Computed values

Formula & Symmetry & Case & Method & Remark & Result \\
\hline
Mg$_{3}$SiO$_{5}$ & R3m & - & SevenNet-l3i5 (machine-learned potential) & - & volume 11 Å3/atom \\
Sn$_{3}$CuAu$_{2}$ & R$\bar{3}$c & under an applied pressure of 4.5 GPa & DFT-r2SCAN & doubtful: the average over energy may be far from the value at the Fermi level itself, and can even change the other way & electronic density of states near the Fermi level (within about 0.4 eV) 0.315 states/eV per atom \\
La2ScGaO6 & Fm-3m & - & DFT-PBEsol & - & volume 12 Å3/atom \\
Zn2HfSnO6 & R3 & - & HSE06@PBE & - & computed band gap E$_{g}$ 4.5 eV \\
Sn$_{5}$SiGe$_{6}$ & P3m1 & (11$\bar{2}$0) in-plane biaxial strain of -3% & DFT-PBEsol & - & lattice parameter along the a axis 4.189 Å; c lattice constant 20.21 Å; crystallographic density D$_{x}$ 5.577 g/cm^3; average nearest-neighbor distance 2.494 Å; shortest bond length from Sn to its first coordination sphere 2.576 Å; longest Sn–X distance (X = first-shell neighbor) 2.764 Å \\
Sc$_{4}$InN$_{5}$ & I4/m & - & PET-MAD-S 1.6 (machine-learned potential) & - & bulk modulus B 187 GPa \\
Al3BAs4 & R3m & - & DFT-PBEsol & - & computed direct gap E$_{g}$,dir 0.353 eV \\
PbSi$_{4}$CGe$_{4}$ & Imm2 & (001) in-plane biaxial strain of +1% & DFT-r2SCAN & - & elastic strain energy 1.736 meV atom⁻¹; average in-plane stress (tensile positive) 1.377 GPa \\